GaCu₂TbSr₂O₇ (Ima2, #46) by r2SCAN+U → minimum Ga–O interatomic distance 1.83 angstrom, minimum Cu–O interatomic distance 1.93 angstrom, minimum Tb–O interatomic distance 2.37 angstrom, minimum Sr–O interatomic distance 2.46 angstrom
Cu₂Cs₂GeBr₆ (C2/m, #12) by r2SCAN+rVV10 → minimum Cu–Br interatomic distance 2.35 angstrom, minimum Ge–Br interatomic distance 2.77 angstrom, minimum Cs–Br interatomic distance 3.71 angstrom
RhTi₅ (Cmmm, #65) by r2SCAN → minimum Ti–Rh interatomic distance 2.72 angstrom, nearest-neighbour spacing d(Ti–Ti) 2.74 angstrom
SrAg5Se4 (Immm) by r2SCAN → minimum Ag–Se interatomic distance 2.65 angstrom, minimum Sr–Se interatomic distance 3.08 angstrom
Sc₂Y₃ (C2/c, #15) by r2SCAN → minimum Y–Sc interatomic distance 3.42 angstrom
C₁₈H₂₆Lu₂N₂O₂₀ (P1̄, #2) by r2SCAN+rVV10 → minimum H–O interatomic distance 0.98 angstrom, minimum H–C interatomic distance 1.08 angstrom, minimum C–O interatomic distance 1.25 angstrom, minimum N–C interatomic distance 1.33 angstrom, nearest-neighbour spacing d(C–C) 1.39 angstrom, minimum Lu–O interatomic distance 2.20 angstrom
Ti2PdPt3 (Cmmm) by r2SCAN → minimum Ti–Pt interatomic distance 2.72 angstrom, minimum Pd–Pt interatomic distance 2.76 angstrom
Ti₂AlCs₃O₇ (C2/c, #15) by r2SCAN → minimum Ti–O interatomic distance 1.73 angstrom, minimum Al–O interatomic distance 1.76 angstrom, minimum Cs–O interatomic distance 2.96 angstrom
copper indium sulfide (CuInS₂) (R3m, #160) by r2SCAN → minimum Cu–S interatomic distance 2.30 angstrom, minimum In–S interatomic distance 2.40 angstrom
Al₂GaHf (I4/mmm, #139) by r2SCAN → nearest-neighbour spacing d(Al–Al) 2.75 angstrom, minimum Hf–Ga interatomic distance 2.75 angstrom
LiPbNpBr6 (P-31c) by r2SCAN+rVV10 → minimum Li–Br interatomic distance 2.74 angstrom, minimum Np–Br interatomic distance 2.89 angstrom, minimum Pb–Br interatomic distance 3.02 angstrom
C₁₆H₁₆ClNO₃S (P2₁, #4) by r2SCAN+rVV10 → minimum C–H interatomic distance 1.08 angstrom, minimum C–O interatomic distance 1.21 angstrom, nearest-neighbour spacing d(C–C) 1.34 angstrom, minimum C–N interatomic distance 1.46 angstrom, minimum C–Cl interatomic distance 1.74 angstrom, minimum C–S interatomic distance 1.80 angstrom
Pt₅Ni₆W (Immm, #71) by r2SCAN → minimum Ni–Pt interatomic distance 2.56 angstrom, minimum W–Ni interatomic distance 2.59 angstrom
HgRb₂Te₂ (Ibam, #72) by r2SCAN+rVV10 → minimum Hg–Te interatomic distance 2.89 angstrom, minimum Rb–Hg interatomic distance 3.63 angstrom
C₁₆H₂₄Mn₂N₂O₁₀ (P1̄, #2) by r2SCAN+rVV10 → minimum H–C interatomic distance 1.09 angstrom, minimum C–O interatomic distance 1.26 angstrom, minimum N–C interatomic distance 1.33 angstrom, minimum Mn–O interatomic distance 2.06 angstrom
La2Ni4ZnGe3 (P-4m2) by r2SCAN → minimum Ni–Ge interatomic distance 2.42 angstrom, minimum Ni–Zn interatomic distance 2.43 angstrom, minimum La–Ni interatomic distance 3.18 angstrom
Cu3TiTe3Se (R3m) by r2SCAN+rVV10 → minimum Cu–Se interatomic distance 2.42 angstrom, minimum Ti–Se interatomic distance 2.42 angstrom, minimum Cu–Te interatomic distance 2.57 angstrom
C₂H₉BKN (P2₁/c, #14) by r2SCAN+rVV10 → minimum C–H interatomic distance 1.09 angstrom, minimum B–H interatomic distance 1.24 angstrom, minimum C–N interatomic distance 1.45 angstrom, minimum K–H interatomic distance 2.67 angstrom
SnRh₂La (R3̄m, #166) by r2SCAN → minimum Rh–Sn interatomic distance 2.69 angstrom, minimum La–Rh interatomic distance 2.96 angstrom
Ce₃NaRb₃S₈ (R3̄m, #166) by r2SCAN+rVV10 → minimum Ce–S interatomic distance 2.71 angstrom, minimum Na–S interatomic distance 2.90 angstrom, minimum Rb–S interatomic distance 3.29 angstrom
Mn₂MgCuBa₂F₁₄ (P1̄, #2) by r2SCAN+U → minimum Mn–F interatomic distance 1.82 angstrom, minimum Cu–F interatomic distance 1.89 angstrom, minimum Mg–F interatomic distance 2.05 angstrom, minimum Ba–F interatomic distance 2.58 angstrom
ordered LaGe₀.₅Si₀.₅ (Pmc2₁, #26) by r2SCAN → minimum Ge–Si interatomic distance 2.59 angstrom, minimum La–Ge interatomic distance 3.17 angstrom, minimum La–Si interatomic distance 3.17 angstrom
Tl₃CsSe₂ (C2/m, #12) by r2SCAN+rVV10 → minimum Tl–Se interatomic distance 2.83 angstrom, minimum Cs–Se interatomic distance 3.69 angstrom
In₄PtSc₅ (P4/mmm, #123) by r2SCAN → minimum Sc–Pt interatomic distance 2.82 angstrom, minimum Sc–In interatomic distance 3.13 angstrom
Pb₂B₂S₅ (P4₁2₁2, #92) by r2SCAN → minimum B–S interatomic distance 1.91 angstrom, minimum Pb–S interatomic distance 2.78 angstrom
CuPt₆Fe (P4/mmm, #123) by r2SCAN → minimum Fe–Pt interatomic distance 2.73 angstrom, nearest-neighbour spacing d(Pt–Pt) 2.73 angstrom, minimum Pt–Cu interatomic distance 2.74 angstrom
CuCaF₄ (Pnc2, #30) by r2SCAN → minimum Cu–F interatomic distance 1.84 angstrom, minimum Ca–F interatomic distance 2.19 angstrom
Fr₂GeTe₃O₁₂ (R3̄m, #166) by r2SCAN → minimum Te–O interatomic distance 1.88 angstrom, minimum Ge–O interatomic distance 1.90 angstrom, minimum Fr–O interatomic distance 3.08 angstrom
Sr₄N₂Te (Cmcm, #63) by r2SCAN+rVV10 → minimum Sr–N interatomic distance 2.53 angstrom, minimum Sr–Te interatomic distance 3.19 angstrom
C₆H₆BrN₅ (P2₁, #4) by r2SCAN+rVV10 → minimum H–N interatomic distance 1.05 angstrom, minimum C–H interatomic distance 1.08 angstrom, nearest-neighbour spacing d(N–N) 1.30 angstrom, minimum C–N interatomic distance 1.33 angstrom, nearest-neighbour spacing d(C–C) 1.37 angstrom, minimum H–Br interatomic distance 2.15 angstrom
Rh₆LaSb₄ (P6̄m2, #187) by r2SCAN → minimum Rh–Sb interatomic distance 2.59 angstrom, minimum La–Sb interatomic distance 3.25 angstrom
V₂LuGdO₈ (I4̄m2, #119) by r2SCAN → minimum V–O interatomic distance 1.70 angstrom, minimum Lu–O interatomic distance 2.28 angstrom, minimum Gd–O interatomic distance 2.31 angstrom